Computed values

Formula; Symmetry; System; Theory; Result
SnGe3; No. 186; In atom occupying a Ge lattice site (next to 3 Ge and 1 Sn), 1/24 substitution; DFT (r2SCAN); "lattice constant a 4.183 Å; lattice constant c 13.81 Å; mean distance from the doped site to its 4 nearest neighbours 2.642 Å; change in volume per atom 1.127 %"
In2S2Se; No. 5; Br atom occupying a S lattice site (site 1 of 3), 25% Br-doped; DFT-PBE; "lattice constant a 12.26 Å; lattice constant b 6.837 Å; lattice constant c 7.420 Å; mean distance from the doped site to its 4 nearest neighbours 3.157 Å; change in volume per atom 9.964 %"
Ga4SbAs3; No. 156; Pb atom occupying a Ga lattice site (site 3 of 4), 1/16 substitution; DFT-PBEsol; "lattice constant a 4.132 Å; lattice constant c 13.52 Å; mean distance from the doped site to its 4 nearest neighbours 2.767 Å; change in volume per atom 2.440 %"
SiCO4; No. 20; B atom occupying a C lattice site, 1/4 substitution; DFT-PBEsol; "lattice constant a 6.370 Å; lattice constant b 6.372 Å; lattice constant c 6.231 Å; mean distance from the doped site to its 4 nearest neighbours 1.454 Å; change in volume per atom 3.351 %"
In3GaP4; No. 215; Si atom occupying a P lattice site, 1/16 substitution; DFT-PBEsol; "lattice constant a 5.775 Å; mean distance from the doped site to its 4 nearest neighbours 2.502 Å; change in volume per atom 0.432 %"
Ta2VC3; -; slab cut parallel to the (001) plane, parent-cubic {110} orientation, with a thickness of about 14 Å; DFT-PBE; "lattice constant a 3.109 Å; lattice constant b 4.401 Å; mean distance to the nearest neighbour 2.143 Å; height between the outermost atoms 12.39 Å"
TiTaAl4; No. 38; Ge atom occupying an Al lattice site (site 3 of 4), 1/24 substitution; DFT-PBE; "lattice constant a 3.990 Å; lattice constant b 3.922 Å; lattice constant c 12.31 Å; mean distance from the doped site to its 12 nearest neighbours 2.862 Å; change in volume per atom -0.024 %"
MgZn4S5; No. 160; P atom occupying a S lattice site (site 2 of 5), 20% P-doped; DFT (r2SCAN); "lattice constant a 3.794 Å; lattice constant c 48.77 Å; mean distance from the doped site to its 4 nearest neighbours 2.482 Å; change in volume per atom 0.616 %"